Computed values

In2IBr (space group Amm2) was studied in HSE06 with spin-orbit coupling, where its calculated energy band gap equals 1.18 eV. Within DFT-r2SCAN, Mg₄CoIr₆P₆ (space group Im3̄m) is found to have a calculated energy band gap of 0.00 eV. LiAl6Sb6I (space group Pmn21) was studied in r²SCAN+rVV10, where its calculated energy band gap equals 1.47 eV. Within DFT-r2SCAN, SO₃ (sulfur trioxide) (space group I4̄2d) is found to have a calculated energy band gap of 6.34 eV. MgAl₁₀O₁₆ (space group R3m) was studied in an optimally tuned hybrid, where its calculated energy band gap equals 8.44 eV. ScMoB₄ (space group Pbam) was studied in DFT-HSE06, where its calculated energy band gap equals 0.45 eV. Sr₃WN₄ (space group Pmn2₁) was studied in r²SCANh, where its calculated energy band gap equals 3.09 eV. Within DFT-HSE06, CsW₂O₆F (space group C2) is found to have a calculated energy band gap of 4.52 eV. Within DFT-HSE06, CsLiO (space group Pnma) is found to have a calculated energy band gap of 3.71 eV. Within evGW0, RbScAl₄CTeSe₅ (space group Cm) is found to have a calculated energy band gap of 2.75 eV. Within DFT-HSE06, BaCaAgIO₆ (space group Pc) is found to have a calculated energy band gap of 2.71 eV. Within DFT-HSE06, LiBeAl₃Si₃₃C₃₆ (space group Cm) is found to have a calculated energy band gap of 2.99 eV. Within DFT-r2SCAN, Ca₃N₂ (calcium nitride) (space group C2/m) is found to have a calculated energy band gap of 1.94 eV. In the lab, Ca3N2 (α, anti-bixbyite, Ia-3) shows a band gap of 1.55 eV. Within HSE06+D3, TaRe₇Te₈Se₈Cl₃₂ (space group P1) is found to have a calculated energy band gap of 1.40 eV. GeS₂ (germanium disulfide) (space group P4₂/nmc) was studied in r²SCAN+rVV10, where its calculated energy band gap equals 1.74 eV. Measurements on GeS2 (amorphous, glass) find an optical gap of 3.2 eV (approximate). KScSe₂ (space group R3̄m) was studied in DFT-r2SCAN, where its calculated energy band gap equals 1.76 eV.